[r2SCAN] Hf4ZrCo5 (No. 123): maximum local spin moment = 1.443 Bohr magnetons
[HSE06] MgCd5Te6 (No. 8), (010) face, 13.7 Å thick film: electron affinity = 3.7 eV
[vdW-DF-cx] Ti4TaRu5 (No. 123) (remark: doubtful): DOS near EF (about ±0.2 eV) = 0.464 states/eV per atom
[EV93] ThCuPO (No. 129), (101) face, 10.5 Å thick film: DOS near EF (about ±0.2 eV) = 0.080 states/eV per atom
[HSE12s] Ag4AlGa (No. 150) (remark: doubtful: it includes the strain energy of another functional's geometry): E_mix (ref. Ag2Al and Ag2Ga, both P-62m) = 0.628 meV atom⁻¹
[HSE06] MgZn2Te3 (No. 36), (010) face, 11.4 Å thick film: electron affinity = 3.1 eV
[HSE06] Ba3PtAs4 (No. 12), Pd_{Pt} center, 1 of 5 replaced: energy of substitution = 0.1 eV
[LDA] BaPt4Si4, (100) surface slab, film thickness ~13 Å, plane indexed on the ordered lattice, Cu replacing the outermost Pt atoms: WF = 4.1 eV
[r2SCAN] La2PdZnAs2O2 (No. 115), Sn_{As} center, 1 of 8 replaced: energy of substitution = 0.6 eV
[HLE17] FeNi2S4 (No. 141), Mn_{Ni} center, 1 of 8 replaced (remark: doubtful): DOS near EF (about ±0.4 eV) = 0.388 states/eV per atom, spin polarization near the Fermi level = -21.08 %, net magnetic moment of the simulation cell (spin only) = 8.562 Bohr magnetons, maximum local spin moment = 3.475 Bohr magnetons
[HSE06] Rb6TeSF2 (Fm-3m): G_VRH = 12.29 GPa, Young's modulus (Voigt–Reuss–Hill average) = 30.40 GPa, VRH Poisson's ratio = 0.237, longitudinal acoustic velocity (polycrystalline average) = 3.131 km s⁻¹, S-wave velocity of the polycrystalline material = 1.838 km s⁻¹, elastic-constant Debye temperature TD = 190.2 K
[r²SCAN+rVV10] melilite-type Ba2CuGe2O7, (100) face, 4.2 Å thick film: electron affinity = 3.5 eV
[r²SCAN+rVV10] KGeH3 (potassium germyl) (No. 11), In_{Ge} center, 1 of 6 replaced: computed energy gap between occupied and unoccupied states = 0.857 eV
[PBEsol] FeIr3 (No. 123), Mo_{Ir} center (site 1 of 2), 1 of 24 replaced: energy of substitution = -0.3 eV
[optPBE-vdW] Mn2Pd3Au6 (C2/m), (100) surface, 8.6 Å film: DOS near EF (about ±0.2 eV) = 0.419 states/eV per atom, spin polarization near the Fermi level = -22.06 %, maximum local spin moment = 4.079 Bohr magnetons
[BLYP] MgLa2GeO6 (R-3), Al substituting for Ge, 1 in 4 (remark: doubtful: it includes the strain energy of another functional's geometry): energy of substitution = -2.9 eV